Simulation summary

rhombohedral InHf4S8 (R-3m, No. 166) by r2SCAN+rVV10 -> calculated band gap 0.00 eV
Li2CeCl6 (P-31m) by HSE -> calculated band gap 3.21 eV